Calculated properties

## dissociation of adsorbed NH₂ into NH* and H* on Si-terminated NbSi₂(101̄2)
optB88-vdW//rev-vdW-DF2 results
remark: the same calculation in rev-vdW-DF2 missed its lab check; the surface itself rearranges
forward barrier E_a,fwd, referenced to the adsorbed reactant: 1.28 eV